We ran HSE06 on r²SCAN geometries on an O atom (bonded to 1 In and 3 Zn; 3.00 Å from the defect) at interstitial H (charge -1; as H on metal; nearest metals Zn at 1.6 Å, Zn at 1.7 Å, Zn at 2.8 Å, Zn at 3.1 Å and Zn at 3.2 Å) in amorphous In-Zn oxide (In:Zn = 1:3) (remark: such values missed their lab check; a learned potential made the glass; usually not the lowest form at this charge; includes a lasting rearrangement of the glass) and found that its electric quadrupole coupling constant C_Q of the O-17 nucleus is 1.29 MHz.
We ran LAK on r²SCAN geometries on an O atom (bonded to 1 Ga and 2 Zn; to 1 Ga and 3 Zn without the defect; 2.91 Å from the defect) at an O vacancy (charge +2; the missing O was bonded to 4 Zn; nearest metals Zn at 1.9 Å, Zn at 2.0 Å, Zn at 2.3 Å, Zn at 2.4 Å and Ga at 2.9 Å) in amorphous oxide of Ga and Zn in the atomic ratio 1:5 (remark: such values missed their lab check; a learned potential made the glass) and found that its electric quadrupole coupling constant C_Q of the O-17 nucleus is 4.43 MHz.
We ran LAK on r²SCAN geometries on an O atom (neighbours Ga at 1.86 Å (which has 4 O), Ga at 1.87 Å (4 O), In at 2.17 Å (5 O); 2.55 Å from the defect) at an O vacancy (charge +2; the missing O was bonded to 3 In and 1 Ga; nearest metals In at 2.0 Å, In at 2.2 Å, Ga at 2.4 Å, In at 2.8 Å and Zn at 3.6 Å) in low-density a-InGaZnO4 (ρ = 4.75 g/cm³) (remark: such values missed their lab check; a learned potential made the glass; includes a lasting rearrangement of the glass) and found that its electric quadrupole coupling constant C_Q of the O-17 nucleus is 2.43 MHz and its asymmetry η_Q of the quadrupole coupling tensor is 0.25.
When an O atom (bonded to 1 In and 2 Ga at 1.87 to 2.11 Å) in amorphous In-Ga-Zn oxide (In:Ga:Zn = 2:3:1) (defect-free, quenched sample 3) is calculated with LAK on r²SCAN geometries (remark: such values missed their lab check; a learned potential made the glass), the electric quadrupole coupling constant C_Q of the O-17 nucleus is 5.54 MHz.
We ran LAK on r²SCAN geometries on an O atom (bonded to 1 In and 2 Zn at 1.92 to 2.06 Å) in amorphous oxide of In and Zn in the atomic ratio 1:5 (quenched, defect-free, sample ID 4) (remark: such values missed their lab check; a learned potential made the glass) and found that its electric quadrupole coupling constant C_Q of the O-17 nucleus is 4.60 MHz.
We ran LAK on r²SCAN geometries on an O atom (bonded to 4 Ga at 1.93 to 2.10 Å) in amorphous form of Ga2O3 (quenched, defect-free, sample ID 7) (remark: such values missed their lab check; a learned potential made the glass) and found that its electric quadrupole coupling constant C_Q of the O-17 nucleus is -1.77 MHz.
We ran HSE06 on r²SCAN geometries on an O atom (bonded to 2 Ga and 1 Zn; 2.65 Å from the defect) at interstitial H (charge -1; as H on metal; nearest metals Ga at 1.5 Å, Zn at 2.3 Å, Ga at 3.1 Å, Ga at 3.2 Å and Ga at 3.2 Å) in a-In–Ga–Zn–O with cation ratio In:Ga:Zn = 1:2:1 (remark: such values missed their lab check; a learned potential made the glass; usually not the lowest form at this charge) and found that its electric quadrupole coupling constant C_Q of the O-17 nucleus is 5.70 MHz.
When an O atom (bonded to 4 In; to 3 In without the defect; 3.23 Å from the defect) at an O vacancy with one H 4.1 Å away (charge -1; as H on metal; the missing O was bonded to 1 In and 2 Ga; the metals nearest to the vacant site are In at 1.6 Å, In at 1.6 Å, In at 2.9 Å, In at 3.2 Å and Ga at 3.5 Å) in amorphous oxide of In and Ga in the atomic ratio 2:1 is calculated with r2SCAN meta-GGA (remark: such values missed their lab check; a learned potential made the glass; metals trap two of the electrons, and in HSE06 such forms are almost never as stable as charge +1), the electric quadrupole coupling constant C_Q of the O-17 nucleus is 3.27 MHz and the asymmetry η_Q of the quadrupole coupling tensor is 0.41.
When an O atom (bonded to 3 Ga; 3.35 Å from the defect) at interstitial H (charge +1; as a hydroxyl; nearest metals Ga at 2.4 Å, Ga at 2.4 Å, Ga at 2.4 Å, Ga at 2.5 Å and Ga at 2.9 Å) in amorphous oxide of Ga and Zn in the atomic ratio 5:1 is calculated with r2SCAN meta-GGA (remark: such values missed their lab check; a learned potential made the glass), the electric quadrupole coupling constant C_Q of the O-17 nucleus is 5.48 MHz and the asymmetry η_Q of the quadrupole coupling tensor is 0.55.
We ran HSE06 on r²SCAN geometries on an O atom (bonded to 3 In and 1 Zn; 3.78 Å from the defect) at an O vacancy (charge 0; the missing O was bonded to 3 In and 1 Ga; nearest metals In at 1.9 Å, In at 2.1 Å, In at 2.3 Å, Ga at 2.9 Å and Zn at 3.3 Å) in amorphous In-Ga-Zn oxide (In:Ga:Zn = 3:1:2) (remark: such values missed their lab check; a learned potential made the glass) and found that its electric quadrupole coupling constant C_Q of the O-17 nucleus is 3.53 MHz.
We ran LAK on r²SCAN geometries on an O atom (bonded to 2 In and 1 Ga at 1.84 to 2.19 Å) in a-In–Ga–Zn–O with cation ratio In:Ga:Zn = 3:1:1 (quenched, defect-free, sample ID 8) (remark: such values missed their lab check; a learned potential made the glass) and found that its electric quadrupole coupling constant C_Q of the O-17 nucleus is 4.28 MHz.
We ran HSE06 on r²SCAN geometries on an O atom (bonded to 3 Ga; 3.91 Å from the defect) at interstitial H (charge +1; as a hydroxyl; nearest metals Ga at 2.4 Å, In at 2.6 Å, Ga at 2.7 Å, Ga at 2.9 Å and Ga at 3.0 Å) in amorphous oxide of In and Ga in the atomic ratio 1:5 (remark: such values missed their lab check; a learned potential made the glass) and found that its electric quadrupole coupling constant C_Q of the O-17 nucleus is 6.64 MHz.